Simulation summary

monoclinic MnCoSi₂ (manganese cobalt silicide) [P2₁, no. 4], pair: Co Mn by a learned potential => cost of the cheapest exchange of two atoms by a learned potential, in cells that it relaxed and DFT didn't -0.06 eV, height of the lowest other order in the smallest cells, or in any if it lies clearly below the crystal, by a learned potential, in cells that it relaxed and DFT didn't -19 meV per atom
orthorhombic ordered CdTe₀.₂₅S₀.₇₅ [Pmn2₁, no. 31], pair: S Te by a learned potential => cost of the cheapest exchange of two atoms by a learned potential, in cells that it relaxed and DFT didn't 0.09 eV, height of the lowest other order in the smallest cells, or in any if it lies clearly below the crystal, by a learned potential, in cells that it relaxed and DFT didn't 1 meV per atom